Simulation summary

We ran DFT-LDA on SrCaCd2 (space group Fm-3m) and found that its lowest zone-center optical phonon frequency (negative if imaginary) is 61.32 1/cm.
When MgSrF2 (space group R-3m) is calculated with PET-MAD-S 1.6 (machine-learned potential), the lowest zone-center optical phonon frequency (negative if imaginary) is 107.9 1/cm.
When Y2AgSn (space group P4/mmm) is calculated with PET-OMAD-S (machine-learned potential), the lowest zone-center optical phonon frequency (negative if imaginary) is 42.06 1/cm.
When NaAlPH (space group P63mc) is calculated with DFT (PBEsol), the lowest zone-center optical phonon frequency (negative if imaginary) is 80.34 1/cm, the mean clamped-ion dielectric constant is 5.979, the direction-averaged n(0) is 2.445 and the ne − no is -0.393.